Calculations on the double perovskite MgLa2IrO6 (010) surface (8.4 Å thick) with hybrid DFT (HSE06) yield a maximum site-projected spin moment of 0.553 μ_B.
With optB88-vdW, we obtain for Ba2AuAs (No. 225) a mean atomic volume of 33 A^3/atom.
Calculations on a neutral Zn-on-Ir antisite in Sc4IrNi2Zn (R-3m) (32-atom cell, from the pure elements) with r2SCAN+rVV10 (remark: doubtful: it includes the strain energy of another functional's geometry) yield an E_form of 1.8 eV.
With DFT (r2SCAN), we obtain for the ScAu2Zn (110) surface (No. 225) (9.2 Å thick) an average nearest-neighbor distance of 2.783 Å, an extent of the slab's atomic coordinates along the surface normal of 6.990 Å and a separation of the closest pair of atoms of 2.765 Å.
Calculations on the neutral W_Ge defect (next to 9 Mo and 1 W) in ordered W0.5Mo4.5Ge3 (No. 5) (simulation box of 32 atoms) with DFT-PBEsol yield a density of states N(E) averaged over approximately EF ± 0.4 eV of 0.672 states/eV per atom.
With r2SCAN+D3(BJ), we obtain for ordered TaWS2.5Se1.5 (No. 156) a lattice parameter a of 3.295 Å and a lattice parameter c of 25.08 Å.
Calculations on the ZrTiN (001) surface (No. 12) (14.8 Å thick) with vdW-DF-C09 yield a vacuum work function of 3.2 eV.
Calculations on Co2FeNi (Pmm2) with DFT-PBEsol yield a calculated bandgap energy of 0.0 eV.
With DFT (r2SCAN), we obtain for the neutral V_Ni defect in CoFeNiO4 (No. 74) (simulation box of 28 atoms) a mean radial shift ⟨Δr⟩ of the defect's first neighbours (negative if inward) of 0.087 Å and a maximum displacement of a host atom from its unrelaxed position of 0.131 Å.
Calculations on Y2SiSe (R-3m) with PET-OMat-S (machine-learned potential) yield a lowest ω_opt(Γ) (< 0 if imaginary) of 128.2 cm-1.
Calculations on the (100) surface of YZrAs (I4/mmm) (6.1 Å film) with DFT-PBEsol yield a density of states N(E) averaged over approximately EF ± 0.2 eV of 1.246 states/eV per atom.
Calculations on Ag2CrGaF8 (No. 65) with DFT (r2SCAN) yield a maximum site-projected spin moment of 2.524 μ_B.
With SevenNet-l3i5 (machine-learned potential), we obtain for La2Au6Al (No. 164) (remark: without LO-TO splitting) an ω_max(Γ) of 260 cm-1.
Calculations on the Ag3CuIn3 (10-11) surface (No. 194) (7.6 Å thick) with HSEsol yield a density of states N(E) averaged over approximately EF ± 0.2 eV of 0.387 states/eV per atom.
Calculations on the Zr5TaZn4 (110) surface (No. 123) (7.1 Å thick) with DFT-PBEsol yield a γ_surf of 1.9 J/m2.
Calculations on ordered AgNbSe0.5S2.5 (No. 8) with DFT (r2SCAN) (remark: doubtful: the result may have an error that comes from the set-up or the analysis) yield a mean Se–neighbor distance (3 nearest neighbors) of 2.695 Å and a mean S–neighbor distance (3 nearest neighbors) of 2.539 Å.